Q: What does rev-vdW-DF2 give for NbH2 adsorbate on NbSi2(10-12), Si-terminated (remark: the surface itself rearranges)?
A: The shortest bond from adsorbate Nb to surface Si is 2.52 Å, the shortest bond from adsorbate Nb to surface Nb is 2.71 Å, the shortest bond from adsorbate H to surface Nb is 1.96 Å and the longest Nb-H bond length within the adsorbate is 2.11 Å.